Computed values

r²SCAN+rVV10 predicts that the reaction GeH4(g) → GeH3* + H* (dissociative adsorption) at the two atoms of one dimer (bare Ge and bare Ge) on clean germanium (001) 2×1 surface under an equibiaxial in-plane strain of +1.5% (2.64 nm² surface cell) has a length of the new Ge-Ge bond in the product of 2.42 Å and a length of the new H-Ge bond in the product of 1.54 Å.
HSE06 on r²SCAN+rVV10 geometries predicts that GaN, layered hexagonal, buckling suppressed by constraint, Y dopant on 16.7% of cation sites (-2% biaxial strain relative to the wurtzite phase's (0001) plane, one Ga₄₀Y₈N₄₈ SQS cell) (remark: not checked against measurements) has an energy relative to the wurtzite film of 511.8 meV per formula unit.
r²SCAN on r²SCAN+rVV10 geometries predicts that a C atom (bonded to 3 H and Pt; 5.4 Å above the adsorbate-free surface's top heavy atom) of intact adsorbed Pt(MeCp)Me3 on (111) surface of iridium with 25% of its fcc hollows occupied by oxygen in a 2×2 superstructure (coverage 0.98 × 10¹⁴ cm⁻²) (remark: a charge-transfer final state, so the main line may lie higher) has a Bader charge of C (with the core hole, counting its charge) of -1.04 e and an adsorbate's gain of Bader electrons with the core hole (which overstates the charge transfer) of 0.78.
r²SCAN on r²SCAN+rVV10 geometries predicts that an unsupported 6-cation-layer (001) slab cleaved from ferroelectric o-HfO₂ (Pca21) (c-axis polarization, 1×2 cell (52 Å²) containing 1 O vacancy and 1 Ba in place of Hf, the dopants in the outermost cation plane on the P+ side, with 2 OH⁻ adsorbed on P+ and 2 H⁺ on P−) (remark: not checked against measurements) has a solution energy (taking up rock-salt BaO and giving off monoclinic HfO2) of -1.880 eV per Ba.